First-principles data

ZrTcP [P-62m] / r2SCAN / magnetic moment per atom 0.0 μB per atom
Zr2Ir6B [Fm-3m] / r2SCAN / magnetic moment per atom 0.0 μB per atom